Task: estimate the DFT (r2SCAN) result for the (010) surface of Sc5As4Se (space group Immm) (5.4 Å film).
Answer: work function 3.6 eV

Q: What does r²SCAN+SOC give for the (001) surface of Nb2WMo6 (space group C2/m) (9.8 Å film) (remark: doubtful: it includes the strain energy of another functional's geometry)?
A: The surface energy is 3.2 J/m².

Task: estimate the DFT (PBEsol) result for CaNi₂P₂O₈ (space group R3̄, No. 148).
Answer: largest spin moment on one atom 1.569 μB

Task: estimate the v2-sregTM result for the Rh_Ca⁰ defect in Ca₄RhPd₃ (space group P4/mmm, No. 123) (32-atom simulation cell).
Answer: density of states within about 0.4 eV of the Fermi level 0.528 states/eV per atom

Task: estimate the DFT (LDA) result for BaCaZnIn (space group F4̄3m, No. 216).
Answer: density of states within about 0.4 eV of the Fermi level 0.772 states/eV per atom

Task: estimate the DFT (r2SCAN) result for the Ta_V defect in Zr₂V₃Cr (space group R3̄m, No. 166) (1-in-12 replacement).
Answer: lattice constant a 5.359 Å, lattice constant c 11.82 Å, mean distance from the doped site to its 12 nearest neighbours 2.857 Å and change in volume per atom 1.462 %

Q: What does DD-RSH-CAM give for Cs₄AuBr₃ (space group Cmmm, No. 65)?
A: The calculated widest gap near the Fermi level is 5.109 eV and the calculated gap between filled and empty levels is 5.109 eV.

Task: estimate the optB88-vdW result for the S_As defect (site 1 of 3) in SrPt₄As₆ (space group C2/c, No. 15) (1-in-24 replacement).
Answer: calculated gap between filled and empty levels 0.000 eV

Q: What does DFT (r2SCAN) give for NbTi₅O₁₂ (space group C2/m, No. 12)?
A: The lattice constant a is 8.841 Å, the lattice constant b is 6.575 Å and the lattice constant c is 7.188 Å.

Task: estimate the DFT (PBEsol) result for Co₅Ni(101̄0) surface (space group P6̄2m, No. 189) (slab thickness = 3.7 Å).
Answer: magnetic moment 1.7 μB per atom

Task: estimate the hybrid DFT (HSE06) result for the (100) surface of CaP3 (space group C2/m) (7.9 Å film) (remark: doubtful: it includes the strain energy of another functional's geometry).
Answer: surface energy 1.1 J/m²

Task: estimate the DFT (PBEsol) result for Cu₂NiO₃(100) surface (space group Pmmn, No. 59) (slab thickness = 7.9 Å) (remark: not the ground state; doubtful).
Answer: surface energy 0.7 J/m²

Task: estimate the DFT (LDA) result for Ga₂Al(001) surface (space group P4/mmm, No. 123) (slab thickness = 12.2 Å) (remark: doubtful).
Answer: work function 4.5 eV

Q: What does DSH give for Ag2InAsTe4 (space group I-4)?
A: The calculated widest gap near the Fermi level is 1.176 eV and the calculated gap between filled and empty levels is 1.176 eV.

Task: estimate the r²SCAN+rVV10+SOC result for the (11-20) surface of Pb4CdS3Se2 (space group R3m) (6.2 Å film) (remark: doubtful: it includes the strain energy of another functional's geometry).
Answer: surface energy 0.6 J/m²

Q: What does vdW-DF2 give for a free-standing 2D crystal of ZnMoO₄ (space group C2/c, No. 15) (1-layer-thick film)?
A: The ionization energy is 8.1 eV.

Task: estimate the DFT (PBEsol) result for MgPb₃SnS₅ (space group R3m, No. 160) (remark: without LO-TO splitting).
Answer: highest zone-center phonon 275 cm⁻¹

Q: What does DFT (r2SCAN) give for NbMoN (space group P4/nmm, No. 129)?
A: The density of states within about 0.4 eV of the Fermi level is 0.301 states/eV per atom.

Q: What does DFT (PBEsol) give for the (10-10) surface of NbIr3 (space group P63/mmc) (9.6 Å film)?
A: The surface energy is 3.2 J/m².

Q: What does hybrid DFT (HSE06) give for MgHf₂Ni₂(100) surface (space group P4/mbm, No. 127) (slab thickness = 10.8 Å) (remark: doubtful: it includes the strain energy of another functional's geometry)?
A: The surface energy is 2.0 J/m².

Q: What does DFT (r2SCAN) give for Nb₈Rh (space group I4/mmm, No. 139)?
A: The lattice constant a is 9.752 Å, the lattice constant c is 3.304 Å, the density is 8.942 g/cm³, the mean distance to the nearest neighbour is 2.809 Å and the shortest distance between two atoms is 2.805 Å.

Task: estimate the DFT (PBEsol) result for K₃OBr(100) surface (space group P4/mbm, No. 127) (slab thickness = 10.9 Å).
Answer: ionization energy 1.7 eV

Task: estimate the PET-OMat-S (machine-learned potential) result for Nb5Ru (space group P4/mmm).
Answer: lowest optical phonon at the zone centre (negative if imaginary) 75.45 cm⁻¹

Task: estimate the DFT (r2SCAN) result for Zr₃Ni₄Si₃Ge (space group Imm2, No. 44).
Answer: formation energy -0.9 eV per atom

Q: What does DFT (PBEsol) give for the Biᵢ⁰ defect in Cu₆BiO₈ (space group Fm3̄m, No. 225) (30-atom simulation cell)?
A: The density of states within about 0.4 eV of the Fermi level is 0.673 states/eV per atom.

Q: What does DFT (r2SCAN) give for BaSrOsRhO6 (space group R3)?
A: The calculated band gap is 0.0 eV.

Task: estimate the DFT (r2SCAN) result for a (110) slab of TiCoNiCu (t ≈ 8 Å, outermost Cu atoms replaced with Ag) (remark: doubtful: the cells may be in different spin or electronic states, so their differences needn't come from the stated change).
Answer: work function 4.6 eV

Task: estimate the DFT (r2SCAN) result for Sr₆Sn₂O (space group P3̄m1, No. 164).
Answer: volume 32 Å³ per atom

Q: What does PBEsol+U give for the Ba_K defect in perovskite KVF₃ (space group Pm3̄m, No. 221) (1-in-8 replacement) (remark: not the ground state; doubtful: the moment doesn't fit the electron count, so bands are partly filled on this k-mesh)?
A: The net spin moment of the cell is 24.48 μB and the largest spin moment on one atom is 2.750 μB.

Task: estimate the DFT (r2SCAN) result for the Mg_Sc defect (site 1 of 3) in Sc₅In₂N₇ (space group C2/m, No. 12) (1-in-10 replacement).
Answer: lattice constant a 10.62 Å, lattice constant b 3.222 Å, lattice constant c 9.673 Å, mean distance from the doped site to its 6 nearest neighbours 2.276 Å and change in volume per atom -0.499 %

Q: What does DFT (PBEsol) give for the (11-20) surface of LuTlPo2 (space group R-3m) (6.6 Å film)?
A: The surface energy is 0.6 J/m².

Task: estimate the DFT (PBEsol) result for a neutral In interstitial in Au3In4Sb2 (space group P3m1) (36-atom cell, from the pure elements) (remark: doubtful: the cell, or its vacuum, may be too small for this result).
Answer: formation energy 1.4 eV